{"formula": "SnAl2GeO6", "sg": "R3", "case": "biaxially strained by -1.2% in the (0001) plane", "xc": "GGA-PBEsol", "strain perpendicular to the (0001) plane [%]": 0.703}
{"formula": "HfTiSn3S5Se5", "sg": "P3m1", "case": "biaxially strained by -0.75% in the (0001) plane", "xc": "PBE+D3(BJ)", "strain perpendicular to the (0001) plane [%]": 0.507}
{"formula": "ScAlO3", "sg": "R3c", "case": "+3% biaxial strain in the (0001) plane", "xc": "GGA-PBEsol", "strain perpendicular to the (0001) plane [%]": -2.225}
{"formula": "GaSbP6", "sg": "R3m", "case": "-1% biaxial strain in the (0001) plane", "xc": "GGA-PBEsol", "strain perpendicular to the (0001) plane [%]": 1.410}
{"formula": "ordered Hg0.8Zn0.2Se", "sg": "R3m", "case": "biaxially strained by -0.5% in the (0001) plane", "xc": "GGA-PBEsol", "strain perpendicular to the (0001) plane [%]": 0.434}
{"formula": "HfMoS3Te", "sg": "P3m1", "case": "biaxially strained by -1% in the (0001) plane", "xc": "rev-vdW-DF2", "strain perpendicular to the (0001) plane [%]": 0.267}
{"formula": "PbZnNCl", "sg": "P3m1", "case": "-1.5% biaxial strain in the (0001) plane", "xc": "rev-vdW-DF2", "strain perpendicular to the (0001) plane [%]": 0.660}
{"formula": "ordered Ga0.5Al0.5P", "sg": "R3m", "case": "biaxially strained by -1.2% in the (0001) plane", "xc": "GGA-PBEsol", "strain perpendicular to the (0001) plane [%]": 0.627}
{"formula": "Zn2Sc3AlO8", "sg": "R-3m", "case": "+1% biaxial strain in the (0001) plane", "xc": "GGA-PBEsol", "strain perpendicular to the (0001) plane [%]": -0.668}
{"formula": "TiTaW2Mo4", "sg": "R-3m", "case": "biaxially strained by +0.5% in the (0001) plane", "xc": "GGA-PBEsol", "strain perpendicular to the (0001) plane [%]": -0.517}
{"formula": "Ba3FeN3", "sg": "P63/m", "case": "-3% biaxial strain in the (0001) plane", "xc": "GGA-PBEsol", "strain perpendicular to the (0001) plane [%]": 2.111}
{"formula": "AuAg3In", "sg": "R3m", "case": "biaxially strained by -1.5% in the (0001) plane", "xc": "r²SCAN", "strain perpendicular to the (0001) plane [%]": 1.886}
{"formula": "Pt4S3Se5", "sg": "P3m1", "case": "-0.8% biaxial strain in the (0001) plane", "xc": "PBE+D3(BJ)", "strain perpendicular to the (0001) plane [%]": 1.210}
{"formula": "RbPb2PBr2", "sg": "P-6m2", "case": "biaxially strained by -1% in the (0001) plane", "xc": "GGA-PBE", "strain perpendicular to the (0001) plane [%]": 0.636}
{"formula": "Zn4S3O", "sg": "P3m1", "case": "biaxially strained by +1% in the (0001) plane", "xc": "GGA-PBEsol", "strain perpendicular to the (0001) plane [%]": -0.741}
{"formula": "GdZnTl", "sg": "P63/mmc", "case": "biaxially strained by +1.6% in the (0001) plane", "xc": "GGA-PBEsol", "strain perpendicular to the (0001) plane [%]": -1.609}
{"formula": "In3GaO6", "sg": "R3", "case": "-3% biaxial strain in the (0001) plane", "xc": "GGA-PBE", "strain perpendicular to the (0001) plane [%]": 2.912}
{"formula": "TaNb6N7", "sg": "P-6m2", "case": "+2.4% biaxial strain in the (0001) plane", "xc": "GGA-PBE", "strain perpendicular to the (0001) plane [%]": -0.752}
{"formula": "Hf2ZrSSe5", "sg": "P3m1", "case": "biaxially strained by -0.8% in the (0001) plane", "xc": "PBE+D3(BJ)", "strain perpendicular to the (0001) plane [%]": 0.303}
{"formula": "CaCu5-type lanthanum pentanickel", "case": "biaxially strained by +1% in the (0001) plane", "xc": "GGA-PBEsol", "strain perpendicular to the (0001) plane [%]": -0.749}
{"formula": "ordered In0.5Al1.5O3", "sg": "R3", "case": "biaxially strained by +2.4% in the (0001) plane", "xc": "GGA-PBEsol", "strain perpendicular to the (0001) plane [%]": -1.456}
{"formula": "ScInGa2O6", "sg": "R3", "case": "biaxially strained by -1.5% in the (0001) plane", "xc": "LDA", "strain perpendicular to the (0001) plane [%]": 1.476}
{"formula": "MoSSe", "sg": "P3m1", "case": "biaxially strained by -0.75% in the (0001) plane", "xc": "PBE+D3(BJ)", "strain perpendicular to the (0001) plane [%]": 0.282}
{"formula": "Hf6NiSb2", "sg": "P-62m", "case": "biaxially strained by +1% in the (0001) plane", "xc": "GGA-PBEsol", "strain perpendicular to the (0001) plane [%]": -0.892}